Simulation summary

DFT-r2SCAN run on P on Si's site with added H near the interface of nitrided SiO2 on the polar faces of 4H-SiC, nitrided SiO2/4H-SiC interface 1 (Si face, (0001)), 5.8 Å into the 4H-SiC (remark: one site in one model; a metastable level in HSE06; the passivant doesn't stay bonded at the defect; the same calculation in HSE06 missed its lab check) finished: ε(+2/+1) − E_VBM, 4H-SiC = 1.12 eV